First-principles data

Within r²SCAN+rVV10, rhombohedral Cs₄KTl₃Br₈ (space group R3̄m, no. 166) is found to have an energy above hull of 43 meV/atom, a cohesive energy of 3.03 eV/atom, a density of 4.62 g/cm³ and a formation energy with spin-orbit coupling of -1.559 eV/atom.
Hg2TcF5 (space group C2/m) was studied in r²SCAN+rVV10, where its site moments (Tc) equals 1.81 μB.